* MeOH adsorbed on fluorinated α-Al2O3(0001), with 5.1 terminal F and 5.1 bridging F per nm², undissociated, 0.73 molecules/nm²: r2SCAN+rVV10 (remark: a bond of the surface opens) shortest bond from adsorbate O to surface Al 1.87 Å, shortest hydrogen bond (O-H···F, from the adsorbate's H to the acceptor) 1.68 Å, largest change in C-O bond length on adsorption 0.048 Å, largest change in O-H bond length on adsorption 0.018 Å, largest change in C-H bond length on adsorption -0.012 Å